Computed values

pristine Cu(111), (tert-butylimido)tris(dimethylamido)tantalum adsorbed on a full inhibitor layer of butanethiol (bound by BuSH → C4H9S* + ½ H2; 6.1 per nm²), cell footprint 1.48 nm² by r2SCAN+rVV10 (remark: not checked against measurements) => molecular adsorption energy (negative if bound) -0.56 eV
bare (100) face of TiN, Mo(CO)6 adsorbed on a full inhibitor layer of thiophene (bound by thiophene → C4H3S* + ½ H2; 3.9 per nm²), cell footprint 1.78 nm² by r2SCAN+rVV10 (remark: not checked against measurements; its electronic state is in doubt) => molecular adsorption energy (negative if bound) -0.62 eV
pristine W(110), (cyclopentadienyl)tris(dimethylamido)hafnium adsorbed on a full inhibitor layer of (dimethylamino)dimethyl(octyl)silane (bound by SiMe2(nOct)(NMe2) → SiC11H26N* + CH3*; 1.3 per nm²), less one molecule per cell,, cell footprint 1.48 nm² by optB88-vdW//r2SCAN+rVV10 (remark: not checked against measurements; the inhibitors move aside, over an unknown barrier) => molecular adsorption energy (negative if bound) -1.89 eV
amorphous HfO₂ film surface with an areal OH density of 6.7/nm², tetrakis(dimethylamido)hafnium adsorbed on a full inhibitor layer of 1-hexyne (bound by BuCCH + OH* → C6H9* + H2O; 5.0 per nm²), cell footprint 1.19 nm² by rev-vdW-DF2//r2SCAN+rVV10 (remark: not checked against measurements; one patch of a glass that a learned potential made) => molecular adsorption energy (negative if bound) -0.69 eV
pristine Ru(0001), RuO4 adsorbed on a full inhibitor layer of diethyl sulfide (bound by Et2S → C2H5S* + C2H5*; 2.5 per nm²), less one molecule per cell,, cell footprint 1.57 nm² by rev-vdW-DF2//r2SCAN+rVV10 (remark: not checked against measurements; a structure isn't fully relaxed) => molecular adsorption energy (negative if bound) -4.07 eV
amorphous MoO3 with 4.1 OH per nm² (a model of molybdenum's native oxide), MoCl5 adsorbed on a full inhibitor layer of acetic acid (bound by AcOH + OH* → C2H3O2* + H2O; 4.1 per nm²), less one molecule per cell,, 1.46 nm² cell by r2SCAN+rVV10 (remark: not checked against measurements; a structure isn't fully relaxed; one patch of a glass that a learned potential made; the reference layer relaxed to a lower form) => molecular adsorption energy (negative if bound) -0.98 eV
amorphous SiO₂ film surface with an areal OH density of 4.1/nm², HfCl4 adsorbed on a full inhibitor layer of octylphosphonic acid (bound by OctPO3H2 + OH* → PC8H18O3* + H2O; 4.1 per nm²), less one molecule per cell,, cell footprint 1.45 nm² by HSE06-D3(BJ)//r2SCAN+rVV10 (remark: not checked against measurements; it binds more strongly between the inhibitors; one patch of a glass that a learned potential made; the reference layer relaxed to a lower form; the slab has a lower form) => molecular adsorption energy (negative if bound) -0.75 eV